| compound | symmetry | functional | remark | formation energy [eV/atom] |
|---|---|---|---|---|
| RbNaPH | P3m1 | HSE06 | - | -0.36 |
| ScAsSe | #139 | HSE06 | - | -1.37 |
| ordered Sn<sub>0.5</sub>Si<sub>0.5</sub>O<sub>2</sub> | #47 | RPA@r2SCAN | - | -2.19 |
| Co<sub>5</sub>Pt | #65 | rVV10 | doubtful: it includes the strain energy of another functional's geometry | 0.02 |
| Mg4Cu4AsP3 | I4mm | rMS-RPBEl | - | -0.41 |
| Ca<sub>2</sub>SbPtN<sub>2</sub> | #47 | PBEsol | - | -0.52 |
| Mg<sub>2</sub>Hg<sub>4</sub>Se<sub>5</sub>Te | #156 | r²SCAN | - | -0.61 |
| ordered Sr<sub>0.25</sub>Ca<sub>0.75</sub>ClBr | #8 | r²SCAN | - | -2.60 |
| K<sub>4</sub>InI<sub>3</sub>Br<sub>2</sub> | #12 | PET-MAD-S 1.6+D3(BJ) (machine-learned potential) | - | -1.75 |
| Sr<sub>2</sub>Si<sub>3</sub>Al | #187 | r2SCAN-L | - | -0.39 |
| BaIn<sub>2</sub>SnO<sub>6</sub> | #146 | PBEsol | - | -1.88 |
| ordered Mg<sub>0.75</sub>Zn<sub>0.25</sub>O | #25 | PBEsol | - | -2.40 |
| TaTiSi4 | Amm2 | HSE06 | doubtful: it includes the strain energy of another functional's geometry | -0.45 |
| YAgS<sub>2</sub> | #156 | RPA@r2SCAN | - | -1.62 |
| RbLiCdS2 | I-4m2 | HSE06 | - | -1.14 |
| Li<sub>2</sub>CdGeS<sub>2</sub>Se<sub>2</sub> | #5 | PBEsol | - | -0.80 |